Simulation summary

monoclinic In6GaSb7 (space group C2/m), Zn dopant on an In site (site 1 of 3), 1 of 18 replaced / DFT (LDA) / density of states within about 0.4 eV of the Fermi level: 0.579 states/eV per atom
Rh3Pt (space group Pm-3m), neutral N interstitial, 32-atom cell, Pt-rich / DFT-PBEsol / formation energy: 1.33 eV
CoNiCu6 (space group P3m1), (11-20) surface, 5.0 Å film / DFT-PBEsol / surface energy: 2.13 J/m2
monoclinic TiV4Cr(010) (space group C2/m), film thickness 6.2 Å / DFT (r2SCAN) / density of states within about 0.2 eV of the Fermi level: 1.343 states/eV per atom
Au3In3Sn2 (space group Pmm2), (110) surface, 4.8 Å film / DFT-PBEsol / density of states within about 0.2 eV of the Fermi level: 0.423 states/eV per atom
CaYAu2Ga4 (space group Amm2), Ti substituting for Ca, 1 in 4 / DFT (r2SCAN) / substitution energy: 1.67 eV
tetragonal YScAs2O8 (space group I-4m2), neutral H in an interstitial position, calculated in a cell of 36 atoms / DD-RSH-CAM (remark: doubtful) / calculated widest gap near the Fermi level: 3.672 eV
Ti2NbCN2 (space group I4mm), (100) surface, 9.1 Å film / BEEF-vdW / density of states within about 0.2 eV of the Fermi level: 0.452 states/eV per atom